Computed values

[r²SCAN] TiV₄W₅ (P4/mmm): Im ε_inter at ħω = 3 eV = 20, Im ε_inter at ħω = 5 eV = 22
[r2SCAN+rVV10] Ni5GaTe2 (I4/mmm): heat of formation = -0.3 eV per atom
[r²SCAN] La₃Ga₂Al (P4/mmm): 5d-projected electron count per La site in the occupied bands = 2.2, barycentre of the filled part of the La 5d band referenced to the Fermi energy = -1.86 eV, 4f-projected electron count per La site in the occupied bands = 0.2, barycentre of the filled part of the La 4f band referenced to the Fermi energy = -0.98 eV, 4s-projected electron count per Ga site in the occupied bands = 1.2, barycentre of the filled part of the Ga 4s band referenced to the Fermi energy = -5.86 eV
[r²SCAN] KAcHfO4 (I4mm): calculated band gap = 4.2 eV
[r²SCAN] MoFe₂Ni (I-4m2): plasma frequency ω_p = 4.36 eV, Fermi velocity v_F (rms) = 3.91 ×10⁵ m/s, ρλ = 10.9 ×10⁻¹⁶ Ω m², minimum unscreened plasma frequency = 3.37 eV, maximum Drude plasma frequency = 4.78 eV, ρ_0λ along the best axis = 9.16 ×10⁻¹⁶ Ω m²
[r²SCAN] CoMo₂S₄ (C2/c): paramagnetic Curie temperature θ_p = -318 K
[r2SCAN+U] CaZn3V4O12 (P-1): valence-band effective DOS at 300 K = 2.4e+20 cm⁻³, energy separation to the next valence band of the same spin = 0.13 eV, energy offset to the valence-band maximum of the other spin channel = 1.22 eV
[r²SCAN] Ti8MnAl2 (Immm): d_NN(Ti–Mn) = 2.33 Å, d_NN(Ti–Al) = 2.80 Å, nearest-neighbour Ti–Ti distance = 2.80 Å
[r²SCAN] Ca₂RhGa₁₂ (P4/mmm): Im ε_inter at ħω = 3 eV = 17, Im ε_inter at ħω = 5 eV = 6.2
[r²SCAN] YSc₂GaN (P4/mmm): modulus of rigidity (G) = 83.5 GPa, Young's modulus = 199 GPa, negative ratio of transverse to axial strain = 0.19, crystallographic density D_x = 4.78 g/cc, bulk modulus −V(∂P/∂V) = 109 GPa, universal anisotropic index = 0.10
[r2SCAN+U] Sr2MnO4 (P21/c): average spin moment m_s per Mn site including the moments it induces = 3 μ_B
[r2SCAN+U] La2MgNiO6 (R-3): valence-band hole effective mass within the ab plane = 3.8 m₀, m_h* along c = 1.8 m₀
[r2SCAN+U] Rb₂CoPdCl₆ (R-3m): d_NN(Co–Cl) = 2.44 Å, d_NN(Pd–Cl) = 2.52 Å, d_NN(Rb–Cl) = 3.50 Å
[r2SCAN+rVV10] C₁₄H₁₄MoO₆ (P-1): 2p-projected electron count per O site in the occupied bands = 4.4, occupied O 2p band centre relative to the VBM = -5.00 eV
[r2SCAN + spin-orbit coupling] BiHg₄Se₂Cl₅ (P2₁/c): VB spin splitting = 0.00 meV, valence-band spin-splitting constant = 0.00 eV Å, spin-splitting energy ΔE (CB) = 0.00 meV, conduction band spin splitting parameter α_c = 0.00 eV Å
[r²SCAN] FeAuSb₄ (P2/m): fractional change in magnetic moment per fractional change in volume = 2.66, bulk modulus −V(∂P/∂V) = 74.5 GPa
[HSE] Na₃Mg₂UTe₆ (C2/m): calculated smallest direct gap = 1.32 eV
[r²SCAN] K₂IrO₄ (C2/m): absolute local spin moment on Ir including SOC = 0.34 μ_B
[r2SCAN+rVV10] Na₃Sr₃Bi₂Sb (P-62m): 6s-projected electron count per Bi site in the occupied bands = 1.8, occupied Bi 6s band centre relative to the VBM = -9.72 eV, 6p-projected electron count per Bi site in the occupied bands = 4.9, occupied Bi 6p band centre relative to the VBM = -1.14 eV, 5s-projected electron count per Sb site in the occupied bands = 1.7, occupied Sb 5s band centre relative to the VBM = -8.20 eV
[r2SCAN+rVV10] C₁₁H₁₂N₄O₃S (P-1): E above hull = 202 meV/atom, cohesive energy E_c = 4.87 eV per atom, crystallographic density D_x = 1.59 g/cc
[r2SCAN+U] KCr₄O₈ (I4/m): N(E_F) = 0.22 per eV per atom
[r²SCAN] Y₄NiAl (F-43m): 4d-projected electron count per Y site in the occupied bands = 2.1, barycentre of the filled part of the Y 4d band referenced to the Fermi energy = -1.44 eV, 3d-projected electron count per Ni site in the occupied bands = 8.9, barycentre of the filled part of the Ni 3d band referenced to the Fermi energy = -2.10 eV, 3p-projected electron count per Al site in the occupied bands = 2.4, barycentre of the filled part of the Al 3p band referenced to the Fermi energy = -2.17 eV
[r2SCAN shifted to the HSE06 gap] K3Sc(BO3)2 (P-3m1): long-wavelength refractive index = 1.65, clamped-ion dielectric permittivity ε(∞) = 2.72, refractive index at 589 nm = 1.67, long-wavelength Δn = 0.049, double refraction for 589 nm light = 0.052, Abbe number V_d = 49
[r2SCAN+rVV10] ZrTe₂Br₅ (C2/m): principal EFG component V_zz at the Zr site = 1.83 ×10²¹ V/m², EFG asymmetry parameter η at the Zr site = 0.66, absolute value of eQV_zz/h at the zirconium nucleus = 7.81 MHz, highest Zr NQR frequency = 2.18 MHz
[r2SCAN+rVV10] C18H12N2O4 (P-1): mean C Bader volume = 9.5 Å3, mean H Bader volume = 6.3 Å3, mean O Bader volume = 16.5 Å3, mean N Bader volume = 22.8 Å3
[r²SCAN] MnFe (Pmma): Mn-3d N(E_F) per eV per Mn atom = 0.37, Fe-3d N(E_F) per eV per Fe atom = 0.50
[r²SCAN] Zr₃Ga₃Al (C2/m): absorptive part ε_2 of the interband dielectric function averaged from 800 to 2500 nm = 33
[r2SCAN+rVV10] Tl₂CaBr₈ (C2/m): 6s-projected electron count per Tl site in the occupied bands = 1.2, occupied Tl 6s band centre relative to the VBM = -5.88 eV, 6p-projected electron count per Tl site in the occupied bands = 1.4, 4p-projected electron count per Br site in the occupied bands = 5.4, occupied Br 4p band centre relative to the VBM = -1.31 eV
[r²SCAN] Ba₂CaBiO₆ (Fm-3m): density of states at the Fermi energy including spin-orbit interaction = 0.61 per eV per atom
[r²SCAN] Ni7AlP2 (I4/mmm): d_NN(Ni–P) = 2.19 Å, d_NN(Ni–Al) = 2.52 Å, nearest-neighbour Ni–Ni distance = 2.52 Å
[r2SCAN+rVV10] Nd₂(C₃H₂O₆)₃·6H₂O (R32): volume = 11 Å^3/atom
[r²SCAN] MnCr₂GeS₆ (R3): second-order elastic constant C11 = 160 GPa, second-order elastic constant C12 = 58.6 GPa, second-order elastic constant C13 = 59.7 GPa, second-order elastic constant C33 = 150 GPa, second-order elastic constant C44 = 57.2 GPa, second-order elastic constant C14 = -9.0 GPa